DFT results

## InPt4 in Imma
PET-OMat-S (machine-learned potential) results
lowest ω_opt(Γ) (< 0 if imaginary): 24.79 1/cm

## MAX-phase GaTi2N, carbon substituting for nitrogen, 12.5% C
r2SCAN results
length of lattice vector a: 3.006 Å
c-axis length: 13.26 Å
⟨d⟩ from the doped site to its 6 NNs: 2.090 Å
ΔV_atom/V_atom: 0.690 %

## Mo2Sn2S5Se3 in Cm, 2D form, 1 layer
rVV10 results
formation energy per atom: -0.3 eV atom⁻¹

## AgTi2 in I4/mmm, zinc substituting for titanium, 1 in 18
HSEsol results
density of states within about 0.4 eV of the Fermi energy: 0.417 states/eV per atom

## Ga3AlLi2Sc4 in Amm2
HSE12s results
V/N: 20 Å3/atom

## CrRh5 in P-62m, (10-10) surface, 16.0 Å film
r2SCAN+rVV10 results
density of states within about 0.2 eV of the Fermi energy: 1.315 states/eV per atom

## Ni3Pd2 in R-3m
MACE-MPA-0 (machine-learned potential) results
elastic stiffness coefficient c44: 60.87 GPa
Voigt-Reuss-Hill Poisson ratio ν_VRH: 0.333
polycrystalline P-wave velocity: 5.236 km/s
transverse elastic wave velocity in the polycrystal: 2.620 km/s
elastic-constant Debye temperature T_D: 373.2 K

## Mg5Sr in P6/mmm, barium substituting for strontium, 1 in 12
r2SCAN+SOC results
remark: doubtful: it includes the strain energy of another functional's geometry
substitution energy E_sub: -0.1 eV

## CoRh5 in P-3m1
PBEsol results
net magnetization: 0.3 μB per atom

## PdCsTe in C2/m, neutral palladium-site vacancy, 36-atom cell
HSE06 results
density of states within about 0.4 eV of the Fermi energy: 0.260 states/eV per atom

## AgBO2 in C2/c, (001) facet, 9.5 Å film
HSE06 results
calculated electronic band gap: 3.6 eV

## Sn2HfS2Te3Se in P1
rVV10 results
density of states within about 0.4 eV of the Fermi energy: 0.398 states/eV per atom
modulus of rigidity (Hill average): 10.10 GPa
isotropic Young's modulus in the Voigt–Reuss–Hill (VRH) scheme: 26.97 GPa
highest Γ-point phonon frequency of the simulation cell: 281.9 1/cm
Voigt-Reuss-Hill Poisson ratio ν_VRH: 0.336

## Sn2SrTe3 in Immm
BLYP results
calculated electronic band gap: 0.8 eV

## NiMoTiHf in P4mm, (110) facet, 9.0 Å film
HISS+SOC results
remark: doubtful: it includes the strain energy of another functional's geometry
γ_surf: 2.3 J/m^2

## SrCuSF in P4/nmm, (100) surface, 13.6 Å film
HISS results
VBM depth below vacuum: 4.7 eV

## Sn2SrGe2 in P-3m1, (11-20) facet, 9.6 Å film
HSE06 results
remark: doubtful: it includes the strain energy of another functional's geometry
γ_surf: 0.5 J/m^2

## Na2KCsTe2 in P-3m1, (10-10) facet, 18.5 Å film
HSE06 results
calculated electronic band gap: 2.0 eV

## TiCo2Se3 in P21/m, sheet, 1 layer
r2SCAN+rVV10 results
formation energy per atom: -0.6 eV atom⁻¹

## PbLi2F6 in P-31m, (11-20) facet, 10.1 Å film
HISS results
electron affinity (EA): 6.9 eV

## Cd3MgSe3Te in P3m1
MACE-MPA-0 (machine-learned potential) results
elastic stiffness coefficient c44: 11.41 GPa
Voigt-Reuss-Hill Poisson ratio ν_VRH: 0.345
polycrystalline P-wave velocity: 3.400 km/s
transverse elastic wave velocity in the polycrystal: 1.652 km/s
elastic-constant Debye temperature T_D: 175.5 K

## ordered K0.4Li0.6Br in C2/m, (010) facet, 4.2 Å film
HISS results
VBM depth below vacuum: 7.9 eV

## GaCuPdIr in F-43m
PBEsol results
bulk modulus: 220 GPa

## LiFeSi2O6 in C2/c, (110) surface, 12.6 Å film
HSE06 results
remark: not the ground state
largest local spin magnetic moment μ_spin: 4.069 μ_B

## Ag2BaGe2 in I4/mmm
r2SCAN+SOC results
formation energy per atom: -0.4 eV atom⁻¹

## Hg2CdZn3O6 in Cm
r2SCAN results
formation energy per atom: -1.1 eV atom⁻¹

## GaRh2V in I4/mmm, (100) facet, 3.9 Å film
PBEsol results
net magnetization: 0.2 μB per atom

## Al3FeY3Si2 in P-62m, gallium substituting for silicon, 1 in 6
HSE06 results
substitution energy E_sub: 0.6 eV

## Hf2Be17 in R-3m, neutral beryllium-site vacancy (12-fold site), 38-atom cell, Be-rich
r2SCAN+SOC results
formation enthalpy: 2.1 eV

## Sn3Au2Ag2Pd5 in Imm2
PBEsol results
bulk modulus: 137 GPa

## AgNCO in P21/m, 2D form, 2 layers
r2SCAN+D4 results
electron affinity (EA): 4.3 eV

## Ga2Te5 in I4/m, Nb substituting for Ga, 25% Nb
HSE06 results
remark: doubtful: the moment doesn't fit the electron count, so bands are partly filled on this k-mesh
calculated HOMO-LUMO gap: 0.000 eV
total spin magnetic moment of the cell: 1 μ_B
largest local spin magnetic moment μ_spin: 0.766 μ_B

## Al7As5Sb2 in Cm, neutral Cu interstitial, 28-atom cell, from the pure elements
r2SCAN results
formation enthalpy: 1.7 eV